Simulation summary

formula	symmetry	method	B0 [GPa]
Fe3NiN	Pm-3m	PET-OMat-S (machine-learned potential)	129
In2NiY	Cmcm	MACE-MPA-0 (machine-learned potential)	74